{"formula": "InP", "sg": "F-43m", "case": "Si on P's site at the In core of the 90° Shockley partial, Burgers vector 1/6⟨112⟩, line along ⟨110⟩, glide plane (111), core structure: glide set, with the double-period reconstruction, one defect per 16.7 Å of line", "xc": "DFT-r2SCAN", "distance between silicon and its closest atom in the bulk, charge -1 [angstrom]": 2.53, "net charge on the silicon atom from Löwdin population analysis, for the bulk defect with total charge -1 [e]": -0.29}
{"formula": "amorphous In-Zn oxide (In:Zn = 1:3)", "case": "O atom (bonded to 1 In and 3 Zn; 3.17 Å from the defect) at interstitial H (charge -1; as a hydroxyl; nearest metals Zn at 2.3 Å, Zn at 2.4 Å, Zn at 2.5 Å, Zn at 2.5 Å and Zn at 2.5 Å)", "xc": "HSE06 on r2SCAN geometries", "remark": "such values missed their lab check; a learned potential made the glass; it may ionize in a larger cell; metals trap two of the electrons, and in HSE06 such forms are almost never as stable as charge +1", "oxygen-17 quadrupolar coupling C_Q [MHz]": 3.43}